* TaTeS (space group P2/m): r2SCAN E_surf for the lowest-energy termination of the most easily formed face 0.06 J m⁻², electron work function for the energetically most favorable surface orientation and termination 4.61 eV
* NaCl-type thorium monocarbide: r2SCAN E_surf for the lowest-energy termination of the most easily formed face 0.90 J m⁻²
* MnAl₃ (space group I4/mmm, #139): r2SCAN E_surf for the lowest-energy termination of the most easily formed face 0.92 J m⁻², electron work function for the energetically most favorable surface orientation and termination 4.26 eV
* InSb₄Te₇ (space group P3̄m1, #164): r²SCAN+rVV10 E_surf for the lowest-energy termination of the most easily formed face 0.15 J m⁻², electron work function for the energetically most favorable surface orientation and termination 4.66 eV
* Sc3CP (space group Cmcm): r2SCAN E_surf for the lowest-energy termination of the most easily formed face 1.29 J m⁻²
* Pd₅Cu₃ (space group Cmmm, #65): r²SCAN+rVV10 E_surf for the lowest-energy termination of the most easily formed face 1.80 J m⁻², electron work function for the energetically most favorable surface orientation and termination 5.19 eV
* ZrSiSe (zirconium silicon selenide) (space group P4/nmm, #129): r2SCAN E_surf for the lowest-energy termination of the most easily formed face 0.15 J m⁻², electron work function for the energetically most favorable surface orientation and termination 4.85 eV
* MnAl₂Si (space group P4₂/mnm, #136): r²SCAN+rVV10 E_surf for the lowest-energy termination of the most easily formed face 1.55 J m⁻², electron work function for the energetically most favorable surface orientation and termination 4.08 eV
* Zr₃Ga₃Al (space group C2/m, #12): r²SCAN+rVV10 E_surf for the lowest-energy termination of the most easily formed face 1.70 J m⁻², electron work function for the energetically most favorable surface orientation and termination 4.69 eV
* WC-type ZrSe: r2SCAN E_surf for the lowest-energy termination of the most easily formed face 1.20 J m⁻², electron work function for the energetically most favorable surface orientation and termination 3.99 eV
* Sc₉Te₂ (space group Cmc2₁, #36): r²SCAN+rVV10 E_surf for the lowest-energy termination of the most easily formed face 1.15 J m⁻²
* orthorhombic MnCoSi (space group Pnma, #62): r2SCAN E_surf for the lowest-energy termination of the most easily formed face 1.87 J m⁻², electron work function for the energetically most favorable surface orientation and termination 4.29 eV
* LaMo₂Si₂C (space group P4/mmm, #123): r2SCAN E_surf for the lowest-energy termination of the most easily formed face 0.65 J m⁻², electron work function for the energetically most favorable surface orientation and termination 2.45 eV
* Nb₄MoSn₂Si (space group I4/mcm, #140): r2SCAN E_surf for the lowest-energy termination of the most easily formed face 0.82 J m⁻², electron work function for the energetically most favorable surface orientation and termination 4.52 eV
* Pd₄Si (space group Cmmm, #65): r2SCAN E_surf for the lowest-energy termination of the most easily formed face 1.37 J m⁻², electron work function for the energetically most favorable surface orientation and termination 4.80 eV
* Pd₃CuGa (space group Cmcm, #63): r²SCAN+rVV10 E_surf for the lowest-energy termination of the most easily formed face 1.76 J m⁻², electron work function for the energetically most favorable surface orientation and termination 4.94 eV